Compound & Symmetry & System & Method & Remark & d$_{NN}$(Mn–O) at q = +3 [Å] & off-center displacement of Mn (charge state +3) [Å] & d$_{NN}$(Mn–O) at q = 0 [Å] & off-center displacement of Mn (charge state 0) [Å] & d$_{NN}$(Mn–O) at q = -1 [Å] & off-center displacement of Mn (charge state -1) [Å] \\
\hline
tetragonal PbTiO3 & P4mm & Mn on Ti's site & DD-RSH-CAM & this charge state isn't settled & 1.79 & 0.48 & 1.76 & 0.15 & 1.96 & 0.06 \\